* amorphous InGaZnO4 of low density (5.53 g/cm³), O atom (bonded to 2 Ga and 1 Zn; 2.91 Å from the defect) at an O vacancy (charge 0; the missing O was bonded to 1 In, 1 Ga and 1 Zn; nearest metals Ga at 1.5 Å, Zn at 1.7 Å, In at 2.1 Å, Ga at 2.8 Å and Ga at 3.3 Å): DFT-r2SCAN (remark: such values missed their lab check; a learned potential made the glass) ¹⁷O quadrupolar coupling constant C_Q 5.81 MHz, quadrupolar asymmetry parameter ηQ 0.13